Q: What does HSE06 on r2SCAN+rVV10 geometries give for brookite TiO2 with 2 Hf for Ti in 8 formula units (one quasi-random cell, stress-free) (remark: the same calculation in r2SCAN+rVV10 missed its lab check; these methods wrongly put other TiO2 phases below rutile; the brookite cell's phonons weren't tested)?
A: The relative energy (rutile = 0) is -48.5 meV per formula unit.